Calculated properties

formula & space group & functional & result \\
\hline
triclinic Ba$_2$As$_2$O$_7$ & P-1, No. 2 & r²SCAN & Ba 5p electron count per atom (filled states) 5.9; barium 5p band centre (filled states only, valence band top at zero) -9.86 eV; As 4s electron count per atom (filled states) 0.5; arsenic 4s band centre (filled states only, valence band top at zero) -7.82 eV; As 4p electron count per atom (filled states) 1.2; arsenic 4p band centre (filled states only, valence band top at zero) -4.09 eV \\
orthorhombic Na$_3$B$_6$O$_{10}$Cl & P2$_1$2$_1$2$_1$, No. 19 & r²SCAN & B 2p electron count per atom (filled states) 1.1; boron 2p band centre (filled states only, valence band top at zero) -5.32 eV; O 2p electron count per atom (filled states) 4.9; oxygen 2p band centre (filled states only, valence band top at zero) -3.22 eV; Cl 3p electron count per atom (filled states) 5.8; chlorine 3p band centre (filled states only, valence band top at zero) -0.26 eV \\
tetragonal Sc$_2$ZrAs$_2$ & P4/mbm, No. 127 & r²SCAN & Sc 3d electron count per atom (filled states) 1.9; occupied Sc 3d band centre relative to E$_F$ -2.15 eV; Zr 4d electron count per atom (filled states) 3.1; occupied Zr 4d band centre relative to E$_F$ -1.94 eV; As 4s electron count per atom (filled states) 1.5; occupied As 4s band centre relative to E$_F$ -11.59 eV \\
tetragonal UNi$_2$Ru & P4/mmm, No. 123 & r²SCAN & U 6d electron count per atom (filled states) 3.4; occupied U 6d band centre relative to E$_F$ -3.82 eV; U 5f electron count per atom (filled states) 2.9; occupied U 5f band centre relative to E$_F$ -2.12 eV; Ni 3d electron count per atom (filled states) 8.8; occupied Ni 3d band centre relative to E$_F$ -2.40 eV \\
rhombohedral YMoF$_6$ & R-3, No. 148 & r2SCAN+U & Y 4d electron count per atom (filled states) 0.9; yttrium 4d band centre (filled states only, valence band top at zero) -4.86 eV; Mo 4d electron count per atom (filled states) 3.8; molybdenum 4d band centre (filled states only, valence band top at zero) -2.27 eV; F 2p electron count per atom (filled states) 5.6; fluorine 2p band centre (filled states only, valence band top at zero) -4.28 eV \\
orthorhombic Ni$_2$Al$_2$Si & Pmmn, No. 59 & r²SCAN & Ni 3d electron count per atom (filled states) 8.9; occupied Ni 3d band centre relative to E$_F$ -2.71 eV; Al 3p electron count per atom (filled states) 2.2; occupied Al 3p band centre relative to E$_F$ -4.23 eV; Si 3p electron count per atom (filled states) 3.0; occupied Si 3p band centre relative to E$_F$ -4.72 eV \\
Li3TlIn2O6 & C2/m & r²SCAN & In 5p electron count per atom (filled states) 0.8; indium 5p band centre (filled states only, valence band top at zero) -2.75 eV; O 2p electron count per atom (filled states) 5.0; oxygen 2p band centre (filled states only, valence band top at zero) -1.69 eV \\
K3Np2HfS6 & C2/m & r2SCAN+rVV10 & S 3p electron count per atom (filled states) 4.8; occupied S 3p band centre relative to E$_F$ -4.39 eV \\